First-principles data

titanium nitride [Pm-3m, no. 221] / MS2 (remark: doubtful: it includes the strain energy of another functional's geometry) / energy relative to the WC-type phase: 733.5 meV atom⁻¹